Simulation summary

crystal; symmetry; measured; method; result
WC-type ZrSe; P-6m2; -; r2SCAN; "ρ_calc 7.03 g/cm3; signed distance to the hull of all other phases (positive above) -143 meV per atom; N(E_F) 0.08 per eV per atom"
chalcopyrite ZnSiAs2; I-42d; density 4.7 g/cm³ (chalcopyrite); r2SCAN+rVV10; "ρ_calc 4.75 g/cm3; signed distance to the hull of all other phases (positive above) -111 meV per atom; cohesive energy E_c 3.42 eV per atom"
RbCu2I3; Cmcm, No. 63; -; r2SCAN+rVV10; "ρ_calc 4.97 g/cm3; signed distance to the hull of all other phases (positive above) 11 meV per atom; cohesive energy E_c 2.93 eV per atom"
Re2C; P63/mmc; -; r2SCAN; "ρ_calc 18.48 g/cm3; signed distance to the hull of all other phases (positive above) -30 meV per atom; cohesive energy E_c 7.65 eV per atom; N(E_F) 0.24 per eV per atom"
Ru4ZnSi3; P4/mmm, No. 123; -; r2SCAN; "ρ_calc 9.20 g/cm3; signed distance to the hull of all other phases (positive above) 7 meV per atom; cohesive energy E_c 5.63 eV per atom; N(E_F) 0.44 per eV per atom"
Nb2Mn3Os; P63/mmc; -; r2SCAN+rVV10; "ρ_calc 10.35 g/cm3; signed distance to the hull of all other phases (positive above) -19 meV per atom; cohesive energy E_c 5.56 eV per atom; N(E_F) 0.79 per eV per atom"
Fe13Ge2; P-1; -; r2SCAN; "ρ_calc 8.07 g/cm3; signed distance to the hull of all other phases (positive above) 11 meV per atom; cohesive energy E_c 4.61 eV per atom; N(E_F) 0.51 per eV per atom"
ErPSe4; I4_1/acd, No. 142; -; r2SCAN; "ρ_calc 5.44 g/cm3; signed distance to the hull of all other phases (positive above) 27 meV per atom"
Ti2Nb2C3; C2/m, No. 12; -; r2SCAN; "ρ_calc 6.25 g/cm3; signed distance to the hull of all other phases (positive above) 11 meV per atom; cohesive energy E_c 7.25 eV per atom; N(E_F) 0.32 per eV per atom"
BaRh3Sn2; P6/mmm; -; r2SCAN; "ρ_calc 8.98 g/cm3; signed distance to the hull of all other phases (positive above) -37 meV per atom; cohesive energy E_c 4.74 eV per atom; N(E_F) 0.35 per eV per atom"
Sc2FeRh5B2; P4/mbm; -; r2SCAN; "ρ_calc 8.65 g/cm3; signed distance to the hull of all other phases (positive above) -52 meV per atom; cohesive energy E_c 6.02 eV per atom; N(E_F) 0.27 per eV per atom"
MgHgTe2; I-42d, No. 122; -; r2SCAN+rVV10; "ρ_calc 5.86 g/cm3; signed distance to the hull of all other phases (positive above) 15 meV per atom; cohesive energy E_c 2.47 eV per atom"
L12 Ni3Cu; -; -; r2SCAN; "ρ_calc 9.30 g/cm3; signed distance to the hull of all other phases (positive above) 54 meV per atom; cohesive energy E_c 4.41 eV per atom; N(E_F) 0.83 per eV per atom"
ilmenite-type MnGeO3; -; MnGeO3 (orthopyroxene (enstatite type), Pbca): density 4.777 g/cm³ (X-ray lattice constants); r2SCAN+U; "ρ_calc 5.57 g/cm3; signed distance to the hull of all other phases (positive above) -11 meV per atom"
K2SeO4; Pnma, No. 62; density 3.066 g/cm³; r2SCAN; "ρ_calc 3.10 g/cm3; signed distance to the hull of all other phases (positive above) -147 meV per atom; cohesive energy E_c 3.78 eV per atom"
ZnAl2O4 spinel; -; density 4.62 g/cm³ (gahnite, 298 K, specific gravity); r2SCAN; "ρ_calc 4.62 g/cm3; signed distance to the hull of all other phases (positive above) -66 meV per atom; cohesive energy E_c 5.76 eV per atom"
neighborite (NaMgF3); -; density 3.03 g/cm³ (neighborite, measured specific gravity); r2SCAN; "ρ_calc 3.12 g/cm3; signed distance to the hull of all other phases (positive above) -24 meV per atom; cohesive energy E_c 4.60 eV per atom"
Pr2CuFeO6; P2_1/c, No. 14; -; r2SCAN+U; "ρ_calc 7.04 g/cm3; signed distance to the hull of all other phases (positive above) 1 meV per atom"
BaSeF; C2/m, No. 12; -; r2SCAN+rVV10; "ρ_calc 5.39 g/cm3; signed distance to the hull of all other phases (positive above) -14 meV per atom; cohesive energy E_c 4.87 eV per atom"
CuZnTe2; I-42d, No. 122; -; r2SCAN+rVV10; "ρ_calc 6.09 g/cm3; signed distance to the hull of all other phases (positive above) 51 meV per atom; cohesive energy E_c 2.96 eV per atom; N(E_F) 0.63 per eV per atom"
Mg3ZnO4; Pm-3m, No. 221; -; r2SCAN; "ρ_calc 4.48 g/cm3; signed distance to the hull of all other phases (positive above) 23 meV per atom; cohesive energy E_c 4.86 eV per atom"
Tb2TeS; R3m, No. 160; -; r2SCAN; "ρ_calc 7.90 g/cm3; signed distance to the hull of all other phases (positive above) -15 meV per atom; N(E_F) 0.08 per eV per atom"
trirutile ZnSb2O6; -; density 6.75 g/cm³ (tetragonal, C4 type); r2SCAN; "ρ_calc 6.60 g/cm3; signed distance to the hull of all other phases (positive above) -117 meV per atom; cohesive energy E_c 4.23 eV per atom"
Sn3Te4; R-3m, No. 166; -; rev-vdW-DF2; "ρ_calc 6.43 g/cm3; N(E_F) 0.641 per eV per atom"